DFT results

Q: What does harmonic transition-state theory on optB88-vdW//rev-vdW-DF2 give for the reaction CH3OH* → CH2OH* + H* on Mo(321) precovered with 1.8 acac per nm² (1.67 nm² cell, acac: acetylacetonate) (remark: the same calculation in rev-vdW-DF2 missed its lab check on clean surfaces' barriers; the layer has a lower arrangement that the search missed; any barrier to entering the layer is left out)?
A: The log10(sr) at 300 °C, with sr the reactive sticking coefficient without blocking by the layer is -0.4.

Q: What does harmonic transition-state theory on r²SCAN+rVV10//rev-vdW-DF2 give for the reaction Rh(C2H4)2(acac)* → Rh(C2H4)2* + acac* on Rh(211) precovered with 7.9 O per nm² (1.78 nm² cell, acac: acetylacetonate) (remark: the same calculation in rev-vdW-DF2 missed its lab check on clean surfaces' barriers; the barrier may be too high, as the path starts above the reactants' lowest state; the saddle has no imaginary mode on a rigid slab; the layer rearranges into a higher form than its reference, and a lower one may exist; any barrier to entering the layer is left out; DFT didn't follow the whole path; the slab's lower magnetic state isn't used; may be too fast, as any rise to the separated fragments isn't counted)?
A: The log10(sr) at 300 °C, with sr the reactive sticking coefficient without blocking by the layer is -0.8.

Task: estimate the harmonic transition-state theory on rev-vdW-DF2 result for the reaction H2O* → OH* + H* on Ru(0001) precovered with 6.9 CH3 per nm² (1.02 nm² cell) (remark: this method missed its lab check on clean surfaces' barriers; any barrier to entering the layer is left out).
Answer: log10(sr) at 300 °C, with sr the reactive sticking coefficient without blocking by the layer -3.4

Task: estimate the harmonic transition-state theory on optB88-vdW//rev-vdW-DF2 result for the reaction Ir(MeCp)(chd)* → Ir(MeCp)* + chd* on Ir(111) precovered with 5.6 CO per nm² (1.61 nm² cell, chd: 1,3-cyclohexadiene) (remark: the same calculation in rev-vdW-DF2 missed its lab check on clean surfaces' barriers; any barrier to entering the layer is left out; DFT didn't follow the whole path; may be too fast, as any rise to the separated fragments isn't counted).
Answer: log10(sr) at 300 °C, with sr the reactive sticking coefficient without blocking by the layer -1.9